| compound | theory | frequency of the lowest-lying optic mode at the zone centre [cm⁻¹] |
|---|---|---|
| GeMnO₃ ilmenite | r2SCAN+U | 160 |